{"formula": "clean (0001) surface of cobalt", "case": "surface Co atom (bonded to H and 9 Co; level with the adsorbate-free surface's top heavy atom; one of 2 alike) beside the adsorbed product of the step OH* → O* + H* (earlier: OH is adsorbed alone), coverage 1.19 × 10¹⁴ cm⁻²", "xc": "PBEsol ΔSCF on r²SCAN+rVV10 geometries", "remark": "the product may have lower forms; about the mean of a spin-split line", "EB(Co 2p3/2) − EB(substrate Co 2p3/2) [eV]": -0.20}